DFT results

We ran LAK on r2SCAN geometries on a Ga atom (bonded to 4 O at 1.81 to 1.88 Å) (the higher in coupling of 2 such) in a-InGaO (In:Ga = 2:1) (quenched sample no. 2, free of defects) (remark: such values missed their lab check; a learned potential made the glass) and found that its quadrupole interaction constant C_Q of the ⁷¹Ga nucleus is 30.4 MHz.
We ran r2SCAN+rVV10 on rescaled r2SCAN geometries on C trapped at a vacancy of Ru in RuSi [Pm-3m] (remark: not checked against measurements) and found that its base-10 logarithm of the number of vacancies per host atom needed to bind half of the carbon atoms at 100 °C is -14.7, its base-10 logarithm of the number of vacancies per host atom needed to bind half of the carbon atoms at 400 °C is -8.6 and its base-10 logarithm of the number of vacancies per host atom needed to bind half of the carbon atoms at 800 °C is -5.8.
When F2 adsorbed on OH-terminated amorphous InGaZnO4 (6.9 OH nm⁻²) (coverage 0.86 per nm², reacted: split into F (on Ga and Zn) and F (on Ga), 1 F-F bond opened) is calculated with r2SCAN+rVV10 (remark: not checked against measurements; one small patch, and a learned potential made the glass; the surface is metastable, as it has a lower form), the reactive adsorption energy relative to the gas-phase molecule (negative = exothermic) is -3.84 eV.
When gaseous BeH2 (name: beryllium dihydride) is calculated with ωB97X-D3(BJ), the Be Hirshfeld charge is 0.34 e and the Hirshfeld charge on each H atom is -0.17 e.
When gaseous ScF2 (name: scandium difluoride) is calculated with ωB97M-V//ωB97X-D3(BJ), the contribution of scandium 4s atomic orbitals to the molecular orbital holding the excess electron in the relaxed anion is 68 %, the contribution of scandium 3d atomic orbitals to the molecular orbital holding the excess electron in the relaxed anion is 15 %, the fraction of the relaxed anion's excess-electron orbital outside the occupied free-atom shells is 16 % and the RMS orbital radius of the additional electron in the relaxed negative ion is 2.4 Å.
When an O atom (bonded to 1 Ga and 2 Zn; 3.15 Å from the defect) at an O vacancy holding two H (charge 0; as two H on metals; the missing O was bonded to 3 Ga; nearest metals Ga at 1.6 Å, Ga at 2.0 Å, Ga at 2.1 Å, Ga at 3.5 Å and Ga at 3.5 Å) in a-GaZnO (Ga:Zn = 5:1) is calculated with r2SCAN (remark: not checked against measurements; a learned potential made the glass; with the core hole its sign may differ), the initial-state chemical shift of the O 1s binding energy from its mean in the defect-free film is -0.68 eV and the initial-state O 1s core-level binding energy shift relative to the same atom in the defect-free structure is 0.21 eV.
When an O–vacancy defect pair (O_N–V_Ga) in α-GaN (charge 0, spin 1, about Cs symmetry, nucleus: Ga with 4 N at 1.92 to 1.95 Å, 1.92 Å from the atom with the most spin, mean of 2 alike, the lower in isotropic coupling's size of 2 such) is calculated with r2SCAN on HSE06 geometries (remark: the ground state is unsure; the isotropic part lacks core polarization; in a test radical the isotropic part was over 25% off the all-electron value), the A_iso(⁶⁹Ga) is -50.7 MHz and the ⁶⁹Ga anisotropic hyperfine parameter b (A∥ = a + 2b) is 0.45 MHz.
When TiBr2 [P-3m1] is calculated with rev-vdW-DF2 (remark: not checked against measurements; has imaginary modes; open d shells are described poorly without a U), the enthalpy of formation at 298 K from solid Ti and Br2 gas at 1 bar (harmonic approximation) is -1.274 eV atom⁻¹.
We ran PBE0-D3(BJ)//ωB97X-D3(BJ) on gaseous WF2Cl3 (name: trichlorodifluorotungsten) (remark: not checked against measurements) and found that its vertical IE is 9.10 eV, its adiabatic ionization energy is 8.61 eV, its VEA is 2.61 eV, its adiabatic electron affinity (AEA) is 2.96 eV and its anion vertical detachment energy is 3.39 eV.
We ran LAK + defect scattering theory on the Ni vacancy in Ni2Si [Pnma] (Ni site, Wyckoff 4c, nearest neighbor Si, dNN = 2.32 Å) (remark: not checked against measurements) and found that its Δρ0,avg/c in the dilute limit is 10.8 μΩ cm per at.%.
We ran r2SCAN with HSE06 band edges on Cr substituting for Si in beta-Si3N4 (remark: this method missed its lab check on levels) and found that its ZPL (h⁺ capture at q = -1) is 2.98 eV, its dFC (hole capture, initial charge state -1) is 0.79 eV, its mean phonon energy of the q → q + 1 hole-capture transition with q = -1 is 101 meV, its S (Huang–Rhys, lower bound) for h⁺ capture at q = -1 is 7.8, its classical hole capture barrier from the configuration coordinate diagram (initial charge -1) is 1.53 eV and its free-to-bound emission linewidth at 300 K (hole capture in charge state -1) is 0.68 eV.
When RuH(PF2)2(PF3)2(ads) → RuH(PF2)2(PF3)(ads) + PF3(ads) on Ru(0001) is calculated with rev-vdW-DF2 (remark: the barrier may be far too high, as the path may not begin at the reactant's lowest pose; the path may not begin at the reactant's pose), the transition-state Ru–P bond length for the bond being broken is 2.72 Å, the absolute value of the transition-state imaginary frequency, frozen slab is 14 cm^-1, the net adsorbate charge at the transition state from Bader analysis is -0.60 e and the change in forward activation energy on including zero-point energy is -0.04 eV.